{"compound": "Ir(111), with a quarter layer of O in fcc hollows (2×2)", "system": "surface Ir atom (bonded to 9 Ir, and to Cl of the adsorbate; 1.2 Å below the adsorbate-free surface's top heavy atom) beside intact adsorbed SiCl2, coverage 0.98 per nm²", "method": "PBEsol ΔSCF on r²SCAN+rVV10 geometries", "remark": "its lab check passed, but had no case like this; a bond of the surface opens", "BE(Ir 4f7/2) relative to the Fermi edge with single-line experimental calibration [eV]": 60.45, "Ir 4f7/2 binding energy shift relative to the substrate peak [eV]": -0.36}